When tetragonal AgCd2AlS4 (I-42m) (evaluated at temperature T = 300 K) is calculated with r²SCAN, the lattice thermal conductivity within one 100 nm grain (a) is 1.3 W/(m K), the lattice thermal conductivity within one 100 nm grain (b) is 1.3 W/(m K) and the lattice thermal conductivity within one 100 nm grain (c) is 1.1 W/(m K).
When tetragonal YAg2 (I4/mmm) is calculated with r²SCAN, the mean phonon frequency (Y) is 140 cm-1 and the mean phonon frequency (Ag) is 91 cm-1.
We ran r2SCAN+U on MnIn(BO3)2 (P-1) and found that its highest phonon frequency is 1390 cm-1, its highest longitudinal phonon frequency at gamma is 1390 cm-1, its mean phonon frequency is 533 cm-1, its Debye temperature of the mean phonon frequency is 1023 K, its widest phonon gap is 233 cm-1 and its zero point energy is 99.2 meV/atom.
When monoclinic diindium pentatelluride (In2Te5) (C2/m) is calculated with r2SCAN+rVV10, the nearest neighbours (In–Te) is 2.74 Å and the nearest neighbours (Te–Te) is 3.04 Å.
When electrons as charge carriers in γ-zinc(II) chloride is calculated with r2SCAN + SOC, the Seebeck coefficient at 600 K (doping 1e+18 per cm³) is -463 μV/K, the Seebeck coefficient at 600 K (doping 1e+19 per cm³) is -269 μV/K and the Seebeck coefficient at 600 K (doping 1e+20 per cm³) is -104 μV/K.
When electrons as charge carriers in triclinic MgSnF4 (P-1) is calculated with r2SCAN + SOC, the Seebeck coefficient at 300 K (doping 1e+18 per cm³) is -665 μV/K, the Seebeck coefficient at 300 K (doping 1e+19 per cm³) is -467 μV/K, the Seebeck coefficient at 300 K (doping 1e+20 per cm³) is -275 μV/K and the Seebeck coefficient at 300 K (doping 1e+21 per cm³) is -109 μV/K.
We ran r2SCAN+rVV10 on monoclinic In(TeO3)F (P2_1/c) and found that its formation energy is -1.8 eV per atom.
When orthorhombic Ba2CaWN4 (Fddd) is calculated with r²SCAN, the static dielectric constant is 24.